First-principles data

Within PBEsol, the band of the O-H stretch of weakly hydrogen-bonded OH bonded to Si (the higher in wavenumber of 2 such; 3 modes per cell) at the reacting site before the step O-H* + SiMe3Cl → O-SiMe2Cl* + CH4 on α-cristobalite SiO2(101) with 4.9 single silanols per nm² (1.6 nm² cell) (remark: such values missed their lab check in r2SCAN+rVV10) is found to have a harmonic freq. (intensity-weighted avg.) of 3588 1/cm.